DFT results

I222 Ag2BaSnS4(010) on Pmn21 Ag3PSe4(010)
functional: r²SCAN+rVV10
work of separation: 0.36 J/m²
shortest distance across: 2.62 Å
interface dipole: 0.07 eV